{"formula": "Pb(111) deposited on PbWO4(001)", "xc": "r2SCAN+rVV10", "interfacial spacing d [Å]": 2.84}
{"formula": "P213 RuSi(110) on Pmc21 ScAlN2(010) [wurtzite (10-10)]", "xc": "r2SCAN+rVV10 with HSE06 band edges", "valence band discontinuity ΔEv (positive if higher in the film) [eV]": 2.36, "conduction band discontinuity ΔEc (positive if higher in the film) [eV]": -1.15}
{"formula": "B2 HoHg(111)/α-Li2O(111) interface", "xc": "r2SCAN+rVV10", "remark": "this method failed a lab check: work of separation", "work of separation W_sep [J m-2]": 1.01}
{"formula": "hexagonal TaB2(0001)/orthorhombic BaSiN2(010) interface", "xc": "r2SCAN+rVV10", "remark": "this method failed a lab check: work of separation", "work of separation W_sep [J m-2]": 1.15}
{"formula": "Ba(110) deposited on PdCoO2(01−12)", "xc": "r2SCAN+rVV10", "remark": "this method failed its lab check", "work of separation W_sep [J m-2]": 2.25, "adhesion work (no more than twice the surface energy of the metal) [J m-2]": 0.80, "wetting angle [degrees]": 0}
{"formula": "NbCrN–Ge(100) interface", "xc": "r2SCAN", "specific interfacial energy [J m-2]": 0.62}
{"formula": "body-centered cubic Mo(110)/cubic Th3P4(110) interface", "xc": "r2SCAN+rVV10", "remark": "this method failed a lab check: work of separation", "work of separation W_sep [J m-2]": 2.93}
{"formula": "orthorhombic HfSi(110) on a tetragonal Cu2HgGeS4(110) substrate", "xc": "r2SCAN+rVV10 with HSE06 band edges", "remark": "this method failed a lab check: a barrier's change between two metals on one substrate", "n-type SBH [eV]": 0.52, "p-type SBH [eV]": 0.56}
{"formula": "Y0.7Ga0.3O0.91N0.39 on 4H-SiC", "xc": "r2SCAN with hybrid band edges", "remark": "a learned potential made the glass", "valence band discontinuity ΔEv (positive if higher in the semiconductor) [eV]": 0.95}
{"formula": "monoclinic NdCuS2(001)/cubic Li2Te(110) interface", "xc": "r2SCAN+rVV10", "work of separation W_sep [J m-2]": 0.64, "shortest film–substrate distance [Å]": 2.40, "interfacial dipole energy [eV]": 0.68}
{"formula": "cubic PbSe(110)/wurtzite-derived Mg2PN3(100) interface", "xc": "r2SCAN+rVV10", "work of separation W_sep [J m-2]": 0.78, "shortest film–substrate distance [Å]": 2.38, "interfacial dipole energy [eV]": 1.11}
{"formula": "Fm-3m Na2Se(111) on Aea2 Si2CN4(100)", "xc": "r2SCAN+rVV10 with HSE06 band edges", "valence band discontinuity ΔEv (positive if higher in the film) [eV]": 0.64, "conduction band discontinuity ΔEc (positive if higher in the film) [eV]": -2.18}